Q: What does r²SCAN+U give for Rb2NaFeO3 (space group Cmme, no. 67)?
A: The CBM effective mass is 1.10 m₀.